formula & space group & case & theory & remark & result & experiment \\
\hline
monoclinic Ge₂Sb₂S₅ & #8 & - & r²SCAN & - & mean distance between the S site and its first-shell neighbors 2.796 Å & - \\
cubic VTiSi & #216 & - & MACE-MPA-0 (machine-learned potential) & - & average volume per atom 17.5 Å³ per atom & - \\
hexagonal BiSb & #186 & - & LDA & - & calculated density 7.002 g/cm3; mean nearest-neighbour distance 2.945 Å; lattice parameter a 5.255 Å; unit-cell parameter c 6.559 Å; shortest interatomic distance involving Bi 2.945 Å & BiSb (R-3m): density = 8.392 g/cm³ (284.15 K, specific gravity of Bi-Sb alloy) \\
trigonal GaAlAs₂ & #156 & at p = 1.5 GPa & GFN1-xTB (tight binding) & - & average volume per atom 22.3 Å³ per atom & - \\
tetragonal Rh₂Cu & #140 & - & PBE & - & total magnetic moment per atom 0.58 μB per atom & - \\
rhombohedral NbCu & #166 & - & LDA & - & DOS within ~0.2 eV of E_F 0.839 states/eV per atom; mean carrier speed at the Fermi energy 5.449 10⁵ m/s & - \\
Hf2ZrTiO8 & C222 & +0.5% biaxial strain in the (001) plane & PET-MAD-S 1.6+D3(BJ) (machine-learned potential) & - & min. optical phonon freq. at Γ (imag. as negative) 91.25 cm⁻¹ & - \\
orthorhombic Ti₂NbVS₈ & #47 & - & AM05 & doubtful & average volume per atom 18.9 Å³ per atom & - \\